| formula | space group | functional | average volume per atom [Å³/atom] |
|---|---|---|---|
| Tl3Sb2Te4I | #166 | r2SCAN+rVV10 | 34.7 |
| Ca4BiBr5 | #65 | r2SCAN+rVV10 | 32.9 |
| CsBa2YPa2O9 | #164 | r2SCAN | 17.2 |
| RbGa4As2 | #64 | r2SCAN+rVV10 | 25.0 |